DFT results

SiIOC(CH3)(CHC(CH3)(O)) adsorbed on Sc/Si-terminated ScSi(010) (axes c < a < b)
functional: rev-vdW-DF2
remark: some starts fell apart, so it may be short-lived
maximum C–O bond distance in the adsorbate: 1.46 Å
r(O–Si) within the adsorbate: 1.72 Å
r(Si–I) within the adsorbate: 2.80 Å